1. PaAs2(001) slab in P4/nmm: r2SCAN+rVV10 surface energy 0.9 J/m2
2. BeSnAsP(20-1) slab in Cc: r2SCAN meta-GGA surface energy 0.9 J/m2
3. LaPd2Al2(104) slab in P4/nmm: r2SCAN meta-GGA surface energy 1.3 J/m2
4. Zr3Zn3N(110) slab in Fd-3m: r2SCAN meta-GGA surface energy 1.9 J/m2
5. HgGa4Sb4Te in Cm, (001) surface: r2SCAN+rVV10 surface energy 0.6 J/m2
6. Sc6MgIr5(011) slab in Immm: r2SCAN meta-GGA surface energy 1.6 J/m2
7. Tb3Ga8 in Immm, (110) surface: r2SCAN meta-GGA surface energy 0.9 J/m2
8. ZnAuGaS3 in Cm, (010) surface: r2SCAN+rVV10 surface energy 0.4 J/m2
9. Fe4RhGe(103) slab in P4/mmm: r2SCAN meta-GGA surface energy 2.0 J/m2
10. Na2TiNbSi2O8(PO4) in Cc, (111) surface: r2SCAN meta-GGA surface energy 1.0 J/m2
11. AuSe4S2Br2(010) slab in P-1: r2SCAN+rVV10 surface energy 0.2 J/m2
12. Mn4RuAl5(013) slab in Pmmm: r2SCAN meta-GGA surface energy 1.8 J/m2